DFT results

formula & symmetry & system & theory & remark & minimum eigenvalue of ΔPij = Pij(saddle) − ⟨Pij(ground state)⟩, averaged over orientations, P being the elastic dipole tensor (positive for expansion) [eV] & ΔP2 (ΔP1 ≤ ΔP2 ≤ ΔP3), principal values of the saddle-point elastic dipole minus the orientation-averaged ground-state dipole, positive = expansive [eV] & maximum eigenvalue of the elastic dipole difference P_saddle − ⟨Pgs⟩, with ⟨ ⟩ the average over orientations (positive = expansive) [eV] \\
\hline
zincblende ZnS & F-43m, cubic & interstitial Ni diffusion, path: the lowest for long-range travel, charge 0 & GGA-PBEsol & not checked against measurements & -1.9 & -1.4 & 4.0 \\